Calculated properties

DFT-PBEsol predicts that PtPd6Cd (P4/mmm) has a density of states within about 0.4 eV of the Fermi energy of 1.282 states/eV per atom. DFT-HSE06 predicts that ZrNiZn3 (P21/m) has a density of states within about 0.2 eV of the Fermi energy of 0.439 states/eV per atom. r2SCAN+rVV10 gives the (100) face of Cd2Hg2ZnSe5 (I-4m2, no. 119) (8.5 Å film) a valence band maximum below the vacuum level of 5.68 eV. TASK predicts that a neutral vacant Cd site (site 2 of 3) in Cd3Hg3SeTe5 (P3m1, no. 156) (36-atom cell) (remark: doubtful: the moment doesn't fit the electron count, so bands are partly filled on this k-mesh) has a cell spin magnetic moment of 0.887 Bohr magnetons and a largest on-site spin moment of 0.117 Bohr magnetons.